crystal & space group & method & result & experiment \\
\hline
GaAlIn2Sb4 & P-42m, no. 111 & PBEsol & calculated density 5.330 g cm⁻³; nearest-neighbor distance averaged over all atoms 2.708 Å; average distance between Al and its 4 nearest neighbours 2.687 Å; average distance between Ga and its 4 nearest neighbours 2.674 Å & - \\
MnFeSb & P-62m & r2SCAN & calculated density 7.913 g cm⁻³; nearest-neighbor distance averaged over all atoms 2.622 Å; length of lattice vector a 7.052 Å; cell parameter along the c axis 3.399 Å; average distance between Sb and its 9 nearest neighbours 2.681 Å & - \\
Cd2GeSiO6 & R3, no. 146 & PBEsol & calculated density 6.416 g cm⁻³; nearest-neighbor distance averaged over all atoms 1.897 Å; length of lattice vector a 5.019 Å; cell parameter along the c axis 15.01 Å; average distance between Cd and its 3 nearest neighbours 2.188 Å & - \\
Zn5S3TeSe & P1 & PBEsol & calculated density 4.895 g cm⁻³; nearest-neighbor distance averaged over all atoms 2.364 Å; average distance between Se and its 4 nearest neighbours 2.443 Å; average distance between Te and its 4 nearest neighbours 2.586 Å & - \\
ordered In0.5Ga0.5Te & I222, no. 23 & PBEsol & calculated density 6.399 g cm⁻³; nearest-neighbor distance averaged over all atoms 2.862 Å; length of lattice vector a 6.843 Å; b-axis length 8.134 Å; cell parameter along the c axis 8.200 Å; average distance between In and its 4 nearest neighbours 3.109 Å & - \\
Ga2InAlSb4 & P-42m, no. 111 & r2SCAN & calculated density 5.220 g cm⁻³; nearest-neighbor distance averaged over all atoms 2.692 Å; length of lattice vector a 6.247 Å; cell parameter along the c axis 6.262 Å; average distance between Al and its 4 nearest neighbours 2.685 Å; average distance between Ga and its 4 nearest neighbours 2.676 Å & - \\
LaYRu6Si4 & P6/mmm & PBEsol & calculated density 8.163 g cm⁻³; nearest-neighbor distance averaged over all atoms 2.538 Å; length of lattice vector a 5.559 Å; cell parameter along the c axis 7.194 Å; average distance between Y and its 20 nearest neighbours 3.304 Å; average distance between La and its 20 nearest neighbours 3.314 Å & - \\
ReWMoTiS8 & Pmm2, no. 25 & PBE+D3(BJ) & calculated density 6.224 g cm⁻³; nearest-neighbor distance averaged over all atoms 2.393 Å; length of lattice vector a 3.186 Å; b-axis length 11.69 Å; cell parameter along the c axis 5.517 Å; average distance between Mo and its 6 nearest neighbours 2.394 Å & - \\
Ba2Cl3F & Pmc21 & PBEsol & calculated density 4.380 g cm⁻³; nearest-neighbor distance averaged over all atoms 2.896 Å; length of lattice vector a 4.574 Å; b-axis length 8.688 Å; cell parameter along the c axis 7.633 Å; average distance between F and its 3 nearest neighbours 2.738 Å & - \\
Al2GaSc2N5 & Imm2, no. 44 & PBEsol & calculated density 3.906 g cm⁻³; nearest-neighbor distance averaged over all atoms 1.945 Å; length of lattice vector a 3.236 Å; b-axis length 16.52 Å; cell parameter along the c axis 4.512 Å; average distance between Sc and its 4 nearest neighbours 2.073 Å & - \\
CdZnMgO3 & Cm, no. 8 & PBE & calculated density 5.049 g cm⁻³; nearest-neighbor distance averaged over all atoms 2.028 Å; length of lattice vector a 12.47 Å; b-axis length 3.401 Å; cell parameter along the c axis 7.995 Å; ∠(a, c) of the conventional cell 103.9 ° & - \\
Cs2ZrCl6 & Fm-3m & r2SCAN & calculated density 3.261 g cm⁻³; nearest-neighbor distance averaged over all atoms 2.754 Å; length of lattice vector a 10.51 Å; average distance between Cs and its 12 nearest neighbours 3.718 Å & density 3.33 g/cm³ (cubic), a = 10.407 Å (cubic) \\
NbTaLiNaO6 & R3, no. 146 & PBEsol & calculated density 5.554 g cm⁻³; nearest-neighbor distance averaged over all atoms 1.977 Å; length of lattice vector a 5.281 Å; cell parameter along the c axis 14.85 Å; average distance between Nb and its 3 nearest neighbours 1.905 Å; average distance between Ta and its 3 nearest neighbours 1.905 Å & - \\
WHf2MoSe8 & Pmm2 & PBE+D3(BJ) & calculated density 8.108 g cm⁻³; nearest-neighbor distance averaged over all atoms 2.576 Å; length of lattice vector a 3.419 Å; b-axis length 12.61 Å; cell parameter along the c axis 6.026 Å; average distance between Mo and its 6 nearest neighbours 2.562 Å & - \\
InAl2ScN4 & Pmmm, no. 47 & LDA & calculated density 5.562 g cm⁻³; nearest-neighbor distance averaged over all atoms 2.135 Å; length of lattice vector a 3.063 Å; b-axis length 4.325 Å; cell parameter along the c axis 6.078 Å; average distance between Sc and its 6 nearest neighbours 2.134 Å & - \\
ordered CdTe0.25Se0.75 & P6_3mc, no. 186 & PBEsol & calculated density 5.688 g cm⁻³; nearest-neighbor distance averaged over all atoms 2.662 Å; length of lattice vector a 8.758 Å; cell parameter along the c axis 7.157 Å; average distance between Te and its 4 nearest neighbours 2.795 Å; average distance between Se and its 4 nearest neighbours 2.646 Å & - \\